Calculated properties

r²SCAN run on tantalum tungsten carbide (TaWC2) (C2/m) finished: lattice parameter along the a axis = 10.37 Å, b lattice parameter = 3.119 Å, c = 8.841 Å, volumetric mass density = 14.92 g cm⁻³, average nearest-neighbor distance = 2.167 Å, angle β between the conventional lattice vectors a and c = 114.8 degrees
r²SCAN run on Ti6GaSb (P-6m2) finished: lattice parameter along the a axis = 5.782 Å, c = 4.689 Å, volumetric mass density = 5.856 g cm⁻³, average nearest-neighbor distance = 2.871 Å, minimum first-shell distance around Sb = 2.883 Å, longest Sb–X distance (X = first-shell neighbor) = 2.891 Å
PBE run on indium gallium aluminum nitride (InGa6AlN8) (P-42m), -1.2% biaxial strain in the (001) plane finished: lattice parameter along the a axis = 4.538 Å, c = 9.285 Å, volumetric mass density = 5.838 g cm⁻³, average nearest-neighbor distance = 1.957 Å, minimum first-shell distance around N = 1.902 Å, longest N–X distance (X = first-shell neighbor) = 2.127 Å
PBE run on Na4Fe3ZnAs4 (Pmm2), -0.5% uniaxial strain along [100] finished: lattice parameter along the a axis = 3.920 Å, b lattice parameter = 7.940 Å, c = 7.314 Å, volumetric mass density = 4.555 g cm⁻³, average nearest-neighbor distance = 2.628 Å, minimum first-shell distance around Fe = 2.416 Å